DFT results

rVV10 run on HfZrSe₂Te₂ [Pm, No. 6] finished: DOS near E_F (about ±0.4 eV) = 0.227 states/eV per atom
DFT (r2SCAN) run on LuCu₂O₄ [I4₁/a, No. 88] finished: DOS near E_F (about ±0.4 eV) = 0.245 states/eV per atom, degree of spin polarisation around E_F = 88.51 %, maximum local spin moment = 0.321 Bohr magnetons
DFT (LDA) run on Mo₃VSe₈ [Pmm2, No. 25] finished: DOS near E_F (about ±0.4 eV) = 0.333 states/eV per atom
hybrid DFT (HSE06) run on La₂Ir₃AgGa₄ [P-4m2, No. 115], Irᵢ⁰, 30 atoms/cell finished: DOS near E_F (about ±0.4 eV) = 0.463 states/eV per atom
DFT (LDA) run on K₂NbRuO₆ [Fm-3m, No. 225], N_O, sublattice concentration 1/24 finished: DOS near E_F (about ±0.4 eV) = 0.423 states/eV per atom
DFT-PBEsol run on Hf₄FeIr₃ [I4/mmm, No. 139], V_Ir⁰ (8-fold site), 32 atoms/cell finished: DOS near E_F (about ±0.4 eV) = 0.698 states/eV per atom, degree of spin polarisation around E_F = 12.39 %, maximum local spin moment = 1.470 Bohr magnetons
BEEF-vdW run on MnPt8 [I4/mmm] finished: DOS near E_F (about ±0.4 eV) = 1.156 states/eV per atom, degree of spin polarisation around E_F = 18.77 %, maximum local spin moment = 3.762 Bohr magnetons
DFT-PBEsol run on LiY [Cmmm, No. 65] finished: DOS near E_F (about ±0.4 eV) = 1.238 states/eV per atom